Calculated properties

HSE06 on r²SCAN geometries predicts that an O atom (neighbours Ga at 1.82 Å (which has 4 O), In at 2.12 Å (6 O), Zn at 2.14 Å (5 O); 3.02 Å from the defect) at an O vacancy holding one H (charge +1; as H on metal; the missing O was bonded to 2 In and 1 Ga; nearest metals In at 2.1 Å, In at 2.1 Å, Ga at 2.8 Å, Zn at 3.7 Å and Ga at 3.9 Å) in a-InGaZnO (In:Ga:Zn = 2:1:1) (remark: such values missed their lab check; a learned potential made the glass; includes a lasting rearrangement of the glass) has a C_Q (e²qQ/h) of ¹⁷O of -4.78 MHz and a quadrupolar asymmetry parameter ηQ of 0.51.

LAK on r²SCAN geometries gives an O atom (bonded to 2 In and 1 Ga at 1.87 to 2.15 Å) in amorphous In-Ga-Zn oxide (In:Ga:Zn = 2:1:3) (defect-free, quenched sample 1) (remark: such values missed their lab check; a learned potential made the glass) a C_Q (e²qQ/h) of ¹⁷O of 4.02 MHz.

LAK on r²SCAN geometries gives an O atom (bonded to 1 In, 1 Ga and 2 Zn; 3.23 Å from the defect) at an O vacancy (charge +2; the missing O was bonded to 1 In, 1 Ga and 2 Zn; nearest metals Zn at 2.4 Å, Zn at 2.4 Å, Ga at 2.6 Å, Zn at 3.3 Å and Ga at 3.4 Å) in a-InGaZnO (In:Ga:Zn = 1:1:2) (remark: such values missed their lab check; a learned potential made the glass; includes a lasting rearrangement of the glass) a C_Q (e²qQ/h) of ¹⁷O of 2.82 MHz.

LAK on r²SCAN geometries predicts that an O atom (bonded to 1 In, 1 Ga and 1 Zn; to 1 In, 1 Ga and 2 Zn without the defect; 2.84 Å from the defect) at an O vacancy (charge 0; the missing O was bonded to 1 In and 2 Ga; nearest metals Ga at 1.7 Å, In at 1.9 Å, Ga at 2.4 Å, In at 3.3 Å and Ga at 3.4 Å) in a-InGaZnO4 model prepared by cooling at 3 K/ps (remark: such values missed their lab check; a learned potential made the glass) has a C_Q (e²qQ/h) of ¹⁷O of -3.69 MHz.

HSE06 on r²SCAN geometries predicts that an O atom (bonded to 1 In and 3 Zn; 3.65 Å from the defect) at an O vacancy (charge 0; the missing O was bonded to 4 Zn; nearest metals Zn at 1.7 Å, Zn at 1.9 Å, Zn at 2.1 Å, Zn at 2.8 Å and Zn at 2.9 Å) in amorphous InZnO_x (In/Zn = 1/5) (remark: such values missed their lab check; a learned potential made the glass; it may ionize in a larger cell) has a C_Q (e²qQ/h) of ¹⁷O of 4.29 MHz.

HSE06 on r²SCAN geometries gives an O atom (bonded to 2 Ga and 1 Zn; 2.64 Å from the defect) at an O vacancy (charge +2; the missing O was bonded to 3 Ga; nearest metals Ga at 2.0 Å, Ga at 2.1 Å, Ga at 2.2 Å, Ga at 2.9 Å and Ga at 3.5 Å) in a-InGaZnO (In:Ga:Zn = 1:4:1) (remark: such values missed their lab check; a learned potential made the glass; includes a lasting rearrangement of the glass) a C_Q (e²qQ/h) of ¹⁷O of 5.63 MHz.

HSE06 on r²SCAN geometries gives an O atom (bonded to 1 In and 2 Ga; 2.92 Å from the defect) at an O vacancy (charge 0; the missing O was bonded to 1 In and 2 Ga; nearest metals Ga at 1.5 Å, Ga at 1.5 Å, In at 2.3 Å, Ga at 2.7 Å and Ga at 3.5 Å) in amorphous In-Ga-Zn oxide (In:Ga:Zn = 2:3:1) (remark: such values missed their lab check; a learned potential made the glass) a C_Q (e²qQ/h) of ¹⁷O of 5.78 MHz.

LAK on r²SCAN geometries gives an O atom (bonded to 4 In; 3.90 Å from the defect) at an O vacancy holding one H (charge -1; as H on metal; the missing O was bonded to 3 In and 1 Zn; nearest metals In at 1.7 Å, In at 2.0 Å, In at 2.3 Å, In at 3.5 Å and In at 3.9 Å) in a-InGaZnO (In:Ga:Zn = 10:1:1) (remark: such values missed their lab check; a learned potential made the glass; it may ionize in a larger cell; metals trap two of the electrons, and in HSE06 such forms are almost never as stable as charge +1) a C_Q (e²qQ/h) of ¹⁷O of 1.49 MHz.

DFT-r2SCAN predicts that an O atom (bonded to 1 In and 2 Ga; 3.15 Å from the defect) at an O vacancy holding one H (charge -1; as H on metal; the missing O was bonded to 2 In, 1 Ga and 1 Zn; nearest metals Ga at 1.8 Å, In at 1.9 Å, Zn at 2.6 Å, In at 3.0 Å and Ga at 3.6 Å) in a-InGaZnO (In:Ga:Zn = 1:3:2) (remark: such values missed their lab check; a learned potential made the glass; it may ionize in a larger cell; metals trap two of the electrons, and in HSE06 such forms are almost never as stable as charge +1) has a C_Q (e²qQ/h) of ¹⁷O of 3.90 MHz and a quadrupolar asymmetry parameter ηQ of 0.76.

HSE06 on r²SCAN geometries gives an O atom (bonded to 2 In and 1 Ga at 1.88 to 2.33 Å) in amorphous InGaO_x (In/Ga = 1/2) (defect-free, quenched sample 2) (remark: such values missed their lab check; a learned potential made the glass; the sign means little, as η is near 1) a C_Q (e²qQ/h) of ¹⁷O of 5.07 MHz.

DFT-r2SCAN gives an O atom (bonded to 2 In and 2 Zn; 2.96 Å from the defect) at interstitial H (charge -1; as H on metal; nearest metals In at 1.8 Å, In at 2.0 Å, In at 2.9 Å, In at 2.9 Å and In at 3.0 Å) in amorphous In-Zn oxide (In:Zn = 1:1) (remark: such values missed their lab check; a learned potential made the glass; usually not the lowest form at this charge) a C_Q (e²qQ/h) of ¹⁷O of -1.72 MHz and a quadrupolar asymmetry parameter ηQ of 0.74.

DFT-r2SCAN gives an O atom (bonded to 2 In and 1 Zn; to 2 In and 2 Zn without the defect; 2.44 Å from the defect) at an O vacancy holding two H (charge +2; as one H on metal and a hydroxyl; the missing O was bonded to 2 In and 2 Zn; nearest metals Zn at 1.8 Å, Zn at 2.3 Å, In at 2.5 Å, In at 2.6 Å and Zn at 2.8 Å) in amorphous InZnO_x (In/Zn = 1/3) (remark: such values missed their lab check; a learned potential made the glass) a C_Q (e²qQ/h) of ¹⁷O of 4.63 MHz and a quadrupolar asymmetry parameter ηQ of 0.44.